DFT results

Crystal & System & Functional & Rise of the Ru (at 14.69 fs) [Å] & Rise of the Ru (at 27.32 fs) [Å] & Rise of the Ru (at 43.9 fs) [Å] & Rise of the Ru (at 61.88 fs) [Å] & Rise of the Ru (at 82.88 fs) [Å] & Rise of the Ru (at 109.87 fs) [Å] \\
\hline
Ru(0001), with a quarter layer of O in hcp hollows (2×2) & recoil ejection of Ru from the surface, kick along the outward normal to the Ru atom, which has 9 Ru-Ru bonds to the surface and lies 1.23 Å below the highest atom, 1.01 nm² cell at 0 K, one trajectory after a recoil of 8.108 eV & r2SCAN molecular dynamics & 0.56 & 1.01 & 1.54 & 2.04 & 2.53 & 3.03 \\